Calculated properties

Formula, Space group, Method, Density [g/cm³], Decomposition energy (negative if stable) [meV/atom], Energy of cohesion [eV/atom]
RuMnCl₆, C2/c, r2SCAN+rVV10, 3.37, -16, 3.39